First-principles data

## UCo2 in Fd-3m
r²SCAN results
mean net atomic charge of U from Bader analysis: 0.89 e
mean net atomic charge of Co from Bader analysis: -0.45 e

## iron fluorosulfate (Fe(SO4)F) in C2/c
r2SCAN+U results
mean net atomic charge of Fe from Bader analysis: 2.12 e
mean net atomic charge of S from Bader analysis: 4.14 e
mean net atomic charge of O from Bader analysis: -1.38 e
mean net atomic charge of F from Bader analysis: -0.73 e